Calculated properties

| Crystal | Symmetry | Theory | Result |
|---|---|---|---|
| YOBr | P4/nmm | r2SCAN+rVV10 | energy above the hull (EAH) 0.0 meV per atom; cohesive energy of the solid 6.16 eV atom⁻¹; theoretical density 5.08 g/cm3 |
| Ag$_5$Al$_2$F$_{12}$ | C2/m, no. 12 | r2SCAN meta-GGA | T$_{MF}$ 47 K; Curie–Weiss temperature -47 K; energy width of the spin-wave spectrum 25 meV; maximum magnon velocity v$_{max}$ 21 km s⁻¹ |